With ωB97M-V//r2SCAN+rVV10, we obtain for the reaction La(NMe2)* + Cl* + HNMe2(g) → La(NMe2)2* + HCl(g) at a top La atom (originally bonded to 8 Cl) on LaCl3 (10-10) surface (1.96 nm² slab cell) (remark: not checked against measurements) a ΔE_uptake of the ligand of 1.55 eV.

With RPBE//r2SCAN+rVV10, we obtain for the reaction Sn(SCH3)3* + F* + CH3SH(g) → Sn(SCH3)4* + HF(g) at a top Sn atom (originally bonded to 5 O and 1 F) on rutile-structured SnO2(110) after surface fluorination to 9.3 F/nm² (1.29 nm² slab cell) (remark: not checked against measurements; a state may be metastable; sensitive to the slab's thickness) a ΔE_uptake of the ligand of 1.21 eV.

Calculations on the reaction Ga(acac)2* + F* + Hacac(g) → Ga(acac)3* + HF(g) at a top Ga atom (originally bonded to 6 F) on GaF3(01-12) at its sixfold site (2.01 nm² cell) with r2SCAN+rVV10 (remark: not checked against measurements; a state may be metastable) yield a ΔE_uptake of the ligand of 1.23 eV.

With RPBE//r2SCAN+rVV10, we obtain for the reaction Ba(CH3)* + F* + CH4(g) → Ba(CH3)2* + HF(g) at a top Ba atom (originally bonded to 7 F) on BaF2 (111) surface (1.48 nm² slab cell) (remark: not checked against measurements) a ΔE_uptake of the ligand of 3.23 eV.

Calculations on the reaction Hf(OCH3)2* + F* + Si(CH3)3(OCH3)(g) → Hf(OCH3)3* + SiF(CH3)3(g) at a top Hf atom (originally bonded to 6 F) on HfF4 (-111) surface (1.78 nm² slab cell) with ωB97M-V//r2SCAN+rVV10 (remark: not checked against measurements; a state may be metastable) yield a ΔE_uptake of the ligand of -0.24 eV.

Calculations on the reaction HfH* + F* + H2(g) → HfH2* + HF(g) at a top Hf atom (originally bonded to 6 F; already out on the surface, 6.3 Å from its lattice site) on F-covered monoclinic HfO2(-111), 18.3 F atoms/nm² (restructured surface, 1.31 nm² supercell) with r2SCAN+rVV10 (remark: not checked against measurements; includes a rearrangement of the surface; the surface has many rebuilt forms, and lower ones may exist; the surface is metastable, as it has a lower form) yield a ΔE_uptake of the ligand of 1.98 eV.

Calculations on the reaction Hf(C2H5)2* + F* + C2H6(g) → Hf(C2H5)3* + HF(g) at a top Hf atom (originally bonded to 6 F) on HfOF2 in amorphous form (1.39 nm² slab cell) with ωB97M-V//r2SCAN+rVV10 (remark: not checked against measurements; one site of one small amorphous model) yield a ΔE_uptake of the ligand of 2.87 eV.

With RPBE//r2SCAN+rVV10, we obtain for the reaction Pd* + THF(g) → Pd(THF)* at a top Pd atom (originally bonded to 4 Cl) on α-PdCl2 (110) (1.55 nm² slab cell) (remark: not checked against measurements; a state may be metastable) a ΔE_uptake of the ligand of 0.57 eV.

With ωB97M-V//r2SCAN+rVV10, we obtain for the reaction SnI2* + F* + HI(g) → SnI3* + HF(g) at a top Sn atom (originally bonded to 6 F) on SnF4 (001) surface (1.65 nm² slab cell) (remark: not checked against measurements; a state may be metastable) a ΔE_uptake of the ligand of 0.11 eV.

With ωB97M-V//r2SCAN+rVV10, we obtain for the reaction Al(N2H4)* + N2H4(g) → Al(N2H4)2* at a top Al atom (originally bonded to 5 F) on α-AlF3(01-12) at its fivefold site (1.92 nm² cell) (remark: not checked against measurements; a state may be metastable) a ΔE_uptake of the ligand of -0.85 eV.

Calculations on the reaction Ti* + F* + H2(g) → TiH* + HF(g) at a top Ti atom (originally bonded to 4 O and 2 F) on fluorinated anatase TiO2(101), with 10.3 F per nm² (1.16 nm² slab cell) with r2SCAN+rVV10 (remark: not checked against measurements; a state may be metastable) yield a ΔE_uptake of the ligand of 1.91 eV.

Calculations on the reaction Sc(CF3COO)2* + F* + CF3COOH(g) → Sc(CF3COO)3* + HF(g) at a top Sc atom (originally bonded to 5 F) on ScF3(100) at its fivefold site (1.62 nm² cell) with ωB97M-V//r2SCAN+rVV10 (remark: not checked against measurements; a state may be metastable; includes a rearrangement of the surface) yield a ΔE_uptake of the ligand of -0.16 eV.